* glassy InGaZnO4, O atom (bonded to 1 Ga and 3 Zn; 3.18 Å from the defect) at interstitial H (charge +1; as a hydroxyl; nearest metals Ga at 2.3 Å, Zn at 2.6 Å, In at 2.8 Å, In at 2.9 Å and In at 3.0 Å): LAK on r²SCAN geometries (remark: such values missed their lab check; a learned potential made the glass; includes a lasting rearrangement of the glass) C_Q(¹⁷O) -1.82 MHz
* monoclinic (P21/c) Hf0.5Zr0.5O2 with Ca on 9.38% of the cation sites and compensating vacancies on 4.69% of the O sites, stress-free, one quasi-random Zr15Hf14Ca3O61 cell: r²SCAN+rVV10 (remark: not checked against measurements; a more distorted form of the stress-free polar phase is lower) ΔE vs. Pca2_1 -40.7 meV per formula unit